Calculated properties

amorphous SiO2 surface with 4.1 OH groups per nm² after Ru(tmm)(CO)3 reacts with O-H* to form O-Ru(CO)3(tmm·H)*, reaction Ru(CO)3(tmm·H)* + H2 → RuH(CO)3* + tmm·H2, 1.45 nm² supercell, gas pressure 10 Pa by transition-state theory on ωB97M-V//r2SCAN+rVV10 (remark: not checked against measurements; one patch of a glass that a learned potential made; the slab has a lower form) => Arrhenius activation energy for reaction from the adsorbed state (250 °C) 1.21 eV, log k (base 10, k in s⁻¹) for the surface reaction from the adsorbed state at 250 °C 0.3, base-10 logarithm of the reverse rate coefficient in s⁻¹ at 250 °C 4.6, Arrhenius activation energy of the gaseous product's desorption step, 250 °C 0.41 eV, log10 of the rate coefficient for desorption of the gaseous product in s⁻¹ at 250 °C 12.0, decadic logarithm of the reaction probability per incident molecule at 250 °C -12.8